First-principles data

SevenNet-l3i5 (machine-learned potential) predicts that NaHZnP2O7 [P-1] (+3% uniaxial strain along [100]) has a strain-induced change in total energy of 1.550 meV atom⁻¹ and a uniaxial stress σ (positive in tension) of 1.253 GPa.